DFT results

Rb2Sr3Sb4 (Pnma), temperature: 300 / Boltzmann equation in PET-MAD, on a structure that the potential relaxed and DFT didn't / off-diagonal fraction κOD/κL at 300 K (phonon Boltzmann transport, MLFF): 17.36 % / four-phonon scattering rate normalized to the total rate for heat-carrying phonons at 300 K (BTE with MLP force constants): 8.3 % / phonon MFP at 50% of cumulative κL at 300 K from the Boltzmann transport equation with an MLIP: 21.0 nm / aa component of the lattice thermal conductivity tensor at 300 K (phonon Boltzmann equation, ML interatomic potential): 0.84 W/(m·K) / phononic thermal conductivity κph parallel to the crystallographic b axis at 300 K from the BTE with a machine learning potential (MLP): 0.83 W/(m·K) / κL,c(300 K) from MLIP + phonon BTE: 0.83 W/(m·K)
Ir4Ge3Sb6Te3 (R-3, rhombohedral) / r2SCAN meta-GGA / net magnetization: 0.00 μB/atom
Nb2ZnAl5 (P4/mmm, tetragonal) / r2SCAN meta-GGA / V/N: 15.8 Å^3/atom
HgCd3Sb3As2P3 (P1), (1-10) surface / r2SCAN meta-GGA / γ_surf: 0.46 J/m^2
Cu2HgO2 (C2/m) / r2SCAN+U / shear modulus μ: 11 GPa / elastic modulus: 30 GPa
Li2Sr3Ge3 (Cmcm, orthorhombic), (010) face / r2SCAN+rVV10 / work function: 2.94 eV
SrSnS2 (Pm, monoclinic) / r2SCAN+rVV10 / enthalpy of formation: -1.50 eV per atom
NaSbTe2 (R-3m, rhombohedral) / r2SCAN+rVV10 / enthalpy of formation: -0.54 eV per atom